First-principles data

With LAK ΔSCF on r²SCAN geometries, we obtain for an O atom (neighbours Zn at 1.91 Å (which has 3 O), Ga at 1.93 Å (4 O), Zn at 2.12 Å (4 O), In at 2.26 Å (5 O); 2.48 Å from the defect) at an O vacancy (charge +2; the missing O was bonded to 2 In and 1 Zn; nearest metals In at 2.2 Å, In at 2.4 Å, Zn at 2.6 Å, Zn at 3.7 Å and Zn at 3.7 Å) in amorphous InGaZnO4 of low density (5.53 g/cm³) (remark: not checked against measurements; a learned potential made the glass; without the cell's charged background, about 0.2 eV higher per unit of positive charge) an O 1s core-level shift (CLS) from the mean O binding energy in the pristine film of 0.67 eV.